First-principles data

When PuAlSiH (P-6m2) is calculated with DFT-r2SCAN, the Si 3p orbital occupancy per atom is 2.9, the occupied Si 3p band center relative to the Fermi level is -3.22 eV, the H 1s orbital occupancy per atom is 1.0 and the occupied H 1s band center relative to the Fermi level is -5.91 eV.

When Ag2 Ge1 In1 Se4 (Pmn2_1) is calculated with r2SCAN+rVV10, the Ag 4d orbital occupancy per atom is 9.8, the occupied Ag 4d band center relative to the Fermi level is -4.02 eV, the In 5s orbital occupancy per atom is 1.1, the occupied In 5s band center relative to the Fermi level is -6.44 eV, the In 5p orbital occupancy per atom is 1.6 and the Ge 4s orbital occupancy per atom is 1.5.

When Dion–Jacobson RbSr2Nb3O10 is calculated with DFT-r2SCAN, the Rb 4p orbital occupancy per atom is 6.0, the barycentre of the filled part of the Rb 4p band referenced to the valence band edge E_v is -9.02 eV, the Nb 4d orbital occupancy per atom is 2.6, the barycentre of the filled part of the Nb 4d band referenced to the valence band edge E_v is -3.52 eV, the O 2p orbital occupancy per atom is 5.0 and the barycentre of the filled part of the O 2p band referenced to the valence band edge E_v is -2.10 eV.

We ran DFT-r2SCAN on Ga1 La1 Sn2 (P4/mmm) and found that its Ga 4p orbital occupancy per atom is 1.7, its occupied Ga 4p band center relative to the Fermi level is -2.65 eV, its Sn 5s orbital occupancy per atom is 1.4, its occupied Sn 5s band center relative to the Fermi level is -7.01 eV, its Sn 5p orbital occupancy per atom is 2.4 and its occupied Sn 5p band center relative to the Fermi level is -2.61 eV.

When Ag1 B1 Se2 (Cm) is calculated with r2SCAN+rVV10, the Ag 4d orbital occupancy per atom is 9.8, the barycentre of the filled part of the Ag 4d band referenced to the valence band edge E_v is -3.72 eV, the B 2p orbital occupancy per atom is 2.3, the Se 4p orbital occupancy per atom is 4.4 and the barycentre of the filled part of the Se 4p band referenced to the valence band edge E_v is -3.27 eV.

When Mg2Co5GaB2 (P4/mbm) is calculated with DFT-r2SCAN, the Co 3d orbital occupancy per atom is 8.0, the occupied Co 3d band center relative to the Fermi level is -1.66 eV, the Ga 4s orbital occupancy per atom is 1.2, the occupied Ga 4s band center relative to the Fermi level is -7.23 eV, the Ga 4p orbital occupancy per atom is 2.7 and the occupied Ga 4p band center relative to the Fermi level is -3.67 eV.

We ran r2SCAN+rVV10 on C8H10N2O2 (P21) and found that its N 2p orbital occupancy per atom is 3.7 and its barycentre of the filled part of the N 2p band referenced to the valence band edge E_v is -5.18 eV.

We ran DFT-r2SCAN on Ta2Pd3Pt4 (C2/m) and found that its Ta 5d orbital occupancy per atom is 3.7, its occupied Ta 5d band center relative to the Fermi level is -3.34 eV, its Pd 4d orbital occupancy per atom is 9.2, its occupied Pd 4d band center relative to the Fermi level is -3.29 eV, its Pt 5d orbital occupancy per atom is 8.9 and its occupied Pt 5d band center relative to the Fermi level is -3.67 eV.

We ran DFT-r2SCAN on BaZn3P3 (Pm-3n) and found that its Ba 5p orbital occupancy per atom is 6.0, its occupied Ba 5p band center relative to the Fermi level is -14.29 eV, its Zn 3d orbital occupancy per atom is 9.9, its occupied Zn 3d band center relative to the Fermi level is -7.37 eV, its P 3p orbital occupancy per atom is 4.6 and its occupied P 3p band center relative to the Fermi level is -2.84 eV.

When Ba2 S6 Ta1 V1 (C2/m) is calculated with DFT-r2SCAN, the Ba 5p orbital occupancy per atom is 6.0, the barycentre of the filled part of the Ba 5p band referenced to the valence band edge E_v is -12.79 eV, the Ta 5d orbital occupancy per atom is 3.6, the V 3d orbital occupancy per atom is 3.7, the barycentre of the filled part of the V 3d band referenced to the valence band edge E_v is -2.16 eV and the S 3p orbital occupancy per atom is 4.9.

When Hg3 In2 S1 Se5 (R3) is calculated with r2SCAN+rVV10, the Hg 5d orbital occupancy per atom is 10, the barycentre of the filled part of the Hg 5d band referenced to the valence band edge E_v is -6.44 eV, the In 5s orbital occupancy per atom is 1.0, the barycentre of the filled part of the In 5s band referenced to the valence band edge E_v is -6.21 eV, the In 5p orbital occupancy per atom is 1.6 and the Se 4p orbital occupancy per atom is 4.7.

We ran DFT-r2SCAN on InNbO4 (indium niobate) (Pnc2) and found that its In 5s orbital occupancy per atom is 0.5, its barycentre of the filled part of the In 5s band referenced to the valence band edge E_v is -4.80 eV, its In 5p orbital occupancy per atom is 0.7, its barycentre of the filled part of the In 5p band referenced to the valence band edge E_v is -3.24 eV, its Nb 4d orbital occupancy per atom is 2.5 and its barycentre of the filled part of the Nb 4d band referenced to the valence band edge E_v is -3.46 eV.

We ran DFT-r2SCAN on As4 Ir1 La2 Pt3 (P-4m2) and found that its Pt 5d orbital occupancy per atom is 8.8, its occupied Pt 5d band center relative to the Fermi level is -4.13 eV, its As 4s orbital occupancy per atom is 1.6, its occupied As 4s band center relative to the Fermi level is -11.96 eV, its As 4p orbital occupancy per atom is 3.5 and its occupied As 4p band center relative to the Fermi level is -4.68 eV.

We ran r2SCAN+U on As3 Fe4 O21 (Cmm2) and found that its O 2p orbital occupancy per atom is 4.6 and its barycentre of the filled part of the O 2p band referenced to the valence band edge E_v is -3.06 eV.

We ran DFT-r2SCAN on Ba2 In1 Sn1 (P2_1/m) and found that its Ba 5p orbital occupancy per atom is 6.0, its barycentre of the filled part of the Ba 5p band referenced to the valence band edge E_v is -14.02 eV, its In 5s orbital occupancy per atom is 1.5, its barycentre of the filled part of the In 5s band referenced to the valence band edge E_v is -4.93 eV, its In 5p orbital occupancy per atom is 2.7 and its barycentre of the filled part of the In 5p band referenced to the valence band edge E_v is -1.32 eV.

When In6 Mn6 Y1 (Imm2) is calculated with DFT-r2SCAN, the In 5p orbital occupancy per atom is 2.5 and the occupied In 5p band center relative to the Fermi level is -3.10 eV.

When Au1 Fe2 Mn1 N1 (P4/mmm) is calculated with DFT-r2SCAN, the Mn 3d orbital occupancy per atom is 5.6, the occupied Mn 3d band center relative to the Fermi level is -2.97 eV, the Fe 3d orbital occupancy per atom is 6.6, the occupied Fe 3d band center relative to the Fermi level is -2.88 eV, the Au 5d orbital occupancy per atom is 9.7 and the occupied Au 5d band center relative to the Fermi level is -5.23 eV.

When Ca1 Mg2 Ni2 (I4/mmm) is calculated with DFT-r2SCAN, the Ni 3d orbital occupancy per atom is 9.1 and the occupied Ni 3d band center relative to the Fermi level is -1.48 eV.

We ran r2SCAN+rVV10 on C9H11FN6O2 (P-1) and found that its N 2p orbital occupancy per atom is 3.8, its barycentre of the filled part of the N 2p band referenced to the valence band edge E_v is -5.12 eV, its F 2p orbital occupancy per atom is 5.2 and its barycentre of the filled part of the F 2p band referenced to the valence band edge E_v is -6.44 eV.

When Rb2MnGeI6 (P1) is calculated with r2SCAN+U+rVV10, the Rb 4p orbital occupancy per atom is 6.0, the barycentre of the filled part of the Rb 4p band referenced to the valence band edge E_v is -10.35 eV, the Mn 3d orbital occupancy per atom is 5.3, the barycentre of the filled part of the Mn 3d band referenced to the valence band edge E_v is -3.78 eV, the Ge 4s orbital occupancy per atom is 1.9 and the barycentre of the filled part of the Ge 4s band referenced to the valence band edge E_v is -6.21 eV.

When Mg3In12Bi (P4/mmm) is calculated with DFT-r2SCAN, the Bi 6p orbital occupancy per atom is 3.0 and the occupied Bi 6p band center relative to the Fermi level is -2.92 eV.

We ran r2SCAN+U+rVV10 on Sr3VBr8 (C222) and found that its V 3d orbital occupancy per atom is 3.6, its barycentre of the filled part of the V 3d band referenced to the valence band edge E_v is -0.69 eV, its Br 4p orbital occupancy per atom is 5.7 and its barycentre of the filled part of the Br 4p band referenced to the valence band edge E_v is -2.60 eV.

When C10H8Cl2CuN2 (P-1) is calculated with r2SCAN+rVV10, the N 2p orbital occupancy per atom is 3.4, the barycentre of the filled part of the N 2p band referenced to the valence band edge E_v is -5.07 eV, the H 1s orbital occupancy per atom is 0.7, the barycentre of the filled part of the H 1s band referenced to the valence band edge E_v is -6.26 eV, the Cu 3d orbital occupancy per atom is 9.3 and the barycentre of the filled part of the Cu 3d band referenced to the valence band edge E_v is -2.15 eV.

We ran DFT-r2SCAN on Nb2V4Ge3C3 (C2/c) and found that its Nb 4d orbital occupancy per atom is 4.2, its occupied Nb 4d band center relative to the Fermi level is -3.60 eV, its V 3d orbital occupancy per atom is 3.9, its occupied V 3d band center relative to the Fermi level is -2.71 eV, its Ge 4s orbital occupancy per atom is 1.4 and its occupied Ge 4s band center relative to the Fermi level is -9.14 eV.